At the B3LYP-D4/C-PCM level, the intermediate in the aqueous cleavage of the B-O bond of BF2-OSi(OH)3 (a cluster model of borosilicate glass) by HF (3 further explicit waters, etchant at 1 mol/L, associative path; at this point: adduct) shows a B–O distance to the leaving group of 1.434 Å. At the B3LYP-D4/C-PCM level, the second transition state in the aqueous cleavage of the B-O bond of B(OH)2-OSi(OH)3 (a cluster model of borosilicate glass) by water (helped by H2PO4⁻) (3 further explicit waters, etchant at 1 mol/L, associative path; at this point: H transfer) shows a B–O distance to the leaving group of 1.454 Å and an abs(ν_imag) of 667 cm^-1. According to B3LYP-D4/C-PCM, the second transition state in the aqueous cleavage of the B-O bond of [B(OH)3-OSiH3]⁻ (a cluster model of borosilicate glass) by H3PO4 (3 further explicit waters, etchant at 1 mol/L, dissociative path; at this point: B-O forms) has a B–O distance to the leaving group of 3.702 Å, an abs(ν_imag) of 202 cm^-1, an incipient B–O bond length of 1.880 Å and an angle between the incoming and leaving groups at the reaction center of 42 deg. According to B3LYP-D4/C-PCM, the first transition state in the aqueous cleavage of the B-O bond of B(OH)2-OSi(OH)3 (a cluster model of borosilicate glass) by two HF (3 further explicit waters, etchant at 1 mol/L, its parts already together, associative path; at this point: B-F forms and H transfer) has a B–O distance to the leaving group of 1.393 Å, an abs(ν_imag) of 310 cm^-1, an incipient B–F bond length of 1.871 Å and an angle between the incoming and leaving groups at the reaction center of 100 deg. According to B3LYP-D4/C-PCM, aqueous [B(OH)3-OSiH3]⁻ (before any attack on the bond shown by the dash) (remark: continuum solvation is poor at so high a charge) has a B–O distance to the leaving group of 1.493 Å. According to B3LYP-D4/C-PCM, the first transition state in the aqueous cleavage of the B-O bond of B(OH)2-OSi(OH)3 (a cluster model of borosilicate glass) by acid hydrolysis with H3O⁺ (3 further explicit waters, etchant at 1 mol/L, associative path; at this point: B-O forms) has a B–O distance to the leaving group of 1.392 Å, an abs(ν_imag) of 230 cm^-1, an incipient B–O bond length of 2.009 Å and an angle between the incoming and leaving groups at the reaction center of 97 deg. According to B3LYP-D4/C-PCM, the second transition state in the aqueous cleavage of the B-O bond of B(OH)2-OB(OH)2 (a cluster model of B2O3) by acid hydrolysis with H3O⁺ (3 further explicit waters, etchant at 1 mol/L, associative path; at this point: H transfer) has a B–O distance to the leaving group of 1.540 Å and an abs(ν_imag) of 543 cm^-1. According to B3LYP-D4/C-PCM, the first transition state in the aqueous cleavage of the B-O bond of [B(OH)3-OSiH3]⁻ (a cluster model of borosilicate glass) by H3PO4 (3 further explicit waters, etchant at 1 mol/L, dissociative path; at this point: B-O breaks) has a B–O distance to the leaving group of 1.813 Å and an abs(ν_imag) of 150 cm^-1. At the B3LYP-D4/C-PCM level, the second transition state in the aqueous cleavage of the B-O bond of [B(OH)2F-OSiH3]⁻ (a cluster model of borosilicate glass) by water (helped by H3PO4) (3 further explicit waters, etchant at 1 mol/L, dissociative path; at this point: B-O forms) shows a B–O distance to the leaving group of 3.533 Å, an abs(ν_imag) of 159 cm^-1, an incipient B–O bond length of 2.118 Å and an angle between the incoming and leaving groups at the reaction center of 93 deg. According to B3LYP-D4/C-PCM, the second intermediate in the aqueous cleavage of the B-O bond of B(OH)2-OSi(OH)3 (a cluster model of borosilicate glass) by HCl (3 further explicit waters, etchant at 1 mol/L, its parts already together, associative path; at this point: adduct) has a B–O distance to the leaving group of 1.538 Å, a B–Cl distance to the incoming group of 1.962 Å and a bond angle between the newly attached and departing groups of 104 deg. According to B3LYP-D4/C-PCM, the first transition state in the aqueous cleavage of the B-O bond of [B(OH)3-OSiH3]⁻ (a cluster model of borosilicate glass) by HF with H3O⁺ (3 further explicit waters, etchant at 1 mol/L, its parts already together, dissociative path; at this point: B-O breaks) has a B–O distance to the leaving group of 1.874 Å and an abs(ν_imag) of 202 cm^-1. At the B3LYP-D4/C-PCM level, the second intermediate in the aqueous cleavage of the B-O bond of B(OH)2-OPO(OH)2 (a cluster model of borophosphosilicate glass) by water (3 further explicit waters, in pure water, associative path; at this point: adduct) shows a B–O distance to the leaving group of 1.522 Å. At the ωB97X-D3(BJ) level, the transition state of the gas-phase ligand exchange Si(OCH3)4 + BH3 → SiH(OCH3)3 + BH2OCH3 (singlet path) shows a d(B–O) of the forming bond of 1.44 Å and a BO_Mayer(B–O) of the forming bond of 0.90. At the B3LYP-D4/C-PCM level, the third transition state in the aqueous cleavage of the B-O bond of B(OH)2-OSi(OH)3 (a cluster model of borosilicate glass) by water (helped by ethylenediamine) (3 further explicit waters, etchant at 1 mol/L, associative path; at this point: B-O breaks) shows a B–O distance to the leaving group of 2.132 Å and an abs(ν_imag) of 175 cm^-1. At the B3LYP-D4/C-PCM level, the first intermediate in the aqueous cleavage of the B-O bond of B(OH)2-OH by H2O2 (keeping its O-O bond) (3 further explicit waters, etchant at 1 mol/L, associative path; at this point: adduct) shows a B–O distance to the leaving group of 1.489 Å.